1. trigonal Ga9NAs8 in P31m, #157, neutral Ga vacancy (site 3 of 4), relative to the pure elements, supercell of 36 atoms: DFT-HSE06 (remark: doubtful: it includes the strain energy of another functional's geometry) E_form 3.99 eV
2. orthorhombic TiVO4 in Pmc21, #26, neutral O vacancy (next to 2 Ti and 1 V), relative to the pure elements, supercell of 24 atoms: DFT-HSE06 (remark: doubtful: it includes the strain energy of another functional's geometry) E_form 4.94 eV
3. rhombohedral ZnSe in R3m, #160, neutral Zn vacancy (site 2 of 4), in the selenium-rich limit, using a cell of 32 atoms: r2SCAN+D3(BJ) (remark: doubtful: it includes the strain energy of another functional's geometry) E_form 2.07 eV
4. Pd4GeSe8 in R-3m, neutral Pd vacancy (site 2 of 2), 26-atom cell, from the pure elements: PET-OMat-S (machine-learned potential) E_form 2.48 eV
5. orthorhombic Al4P3As in Amm2, #38, neutral P vacancy (site 1 of 4), relative to the pure elements, supercell of 32 atoms: PBEsol+D3(BJ) (remark: doubtful: it includes the strain energy of another functional's geometry) E_form 4.32 eV
6. tetragonal Ga2Sn2Bi in I4/mmm, #139, neutral Ga vacancy, relative to the pure elements, supercell of 25 atoms: DFT (LDA) (remark: doubtful: it includes the strain energy of another functional's geometry) E_form 0.53 eV
7. tetragonal Ti3Ir4In in P4/mmm, #123, neutral Ti vacancy (site 2 of 3), relative to the pure elements, supercell of 32 atoms: DFT-PBEsol E_form 2.33 eV
8. triclinic AsSeS in P1, #1, neutral Se vacancy (site 2 of 2), relative to the pure elements, supercell of 36 atoms: rVV10 E_form 0.17 eV
9. monoclinic PdNi3GeSi3 in Pm, #6, neutral Pd vacancy, relative to the pure elements, supercell of 32 atoms: DFT-HSE06 (remark: doubtful: it includes the strain energy of another functional's geometry) E_form 2.34 eV
10. rhombohedral ScAgTe2 in R3m, #160, neutral antisite Sc on the Ag sublattice, relative to the pure elements, supercell of 28 atoms: r2SCAN+rVV10 E_form -0.76 eV
11. GaAl3P2As2 in R3m, neutral Ga vacancy, 32-atom cell, from the pure elements: DFT (LDA) (remark: doubtful: it includes the strain energy of another functional's geometry) E_form 4.42 eV
12. CaCu3S3 in R-3, neutral S vacancy, 28-atom cell, from the pure elements: DFT-r2SCAN E_form 1.97 eV
13. tetragonal Fe2CoAl4 in I4/mmm, #139, neutral Fe vacancy, relative to the pure elements, supercell of 28 atoms: DFT-r2SCAN E_form 0.28 eV
14. MgHg4Te5 in Cm, neutral Te vacancy (site 2 of 5), 30-atom cell, from the pure elements: DFT-r2SCAN E_form 1.27 eV
15. trigonal InAl3P2As2 in P3m1, #156, neutral As vacancy (next to 4 Al), relative to the pure elements, supercell of 32 atoms: PET-OMat-S+D3(BJ) (machine-learned potential) E_form 3.75 eV
16. trigonal Zr2Pd3NiAl2 in P3m1, #156, neutral Ni vacancy, relative to the pure elements, supercell of 32 atoms: DFT (LDA) (remark: doubtful: it includes the strain energy of another functional's geometry) E_form 2.15 eV
17. V2ReMoS8 in Pmm2, neutral Mo-on-V antisite (site 1 of 2), 24-atom cell, from the pure elements: vdW-DF-cx (remark: doubtful: it includes the strain energy of another functional's geometry) E_form -0.05 eV
18. hexagonal LaPtAs in P63/mmc, #194, neutral La vacancy (site 1 of 2), relative to the pure elements, supercell of 36 atoms: DFT-PBEsol E_form 4.78 eV
19. tetragonal Rb2PdBr4Cl2 in I4/mmm, #139, neutral antisite Pd on the Br sublattice, relative to the pure elements, supercell of 36 atoms: DFT (LDA) (remark: doubtful: it includes the strain energy of another functional's geometry) E_form 0.91 eV
20. tetragonal TaRuRh2 in P4/mmm, #123, neutral antisite Ru on the Ta sublattice, relative to the pure elements, supercell of 32 atoms: DFT-r2SCAN E_form 2.54 eV
21. NaTlO2 in P63/mmc, neutral O vacancy, 32-atom cell, from the pure elements: DFT-HSE06 (remark: doubtful: it includes the strain energy of another functional's geometry) E_form 2.37 eV
22. orthorhombic MgScPt4Si2 in Amm2, #38, neutral antisite Pt on the Si sublattice (6-fold site), relative to the pure elements, supercell of 24 atoms: DFT-r2SCAN E_form 2.05 eV
23. tetragonal Ca3Pd4Al4 in I-42m, #121, neutral Pd vacancy, relative to the pure elements, supercell of 33 atoms: rMS-RPBEl (remark: doubtful: it includes the strain energy of another functional's geometry) E_form 1.96 eV
24. Cd3SnSe4 in P4/mmm, neutral Sn-on-Cd antisite (site 2 of 2), 32-atom cell, from the pure elements: DFT (LDA) (remark: doubtful: it includes the strain energy of another functional's geometry) E_form -0.06 eV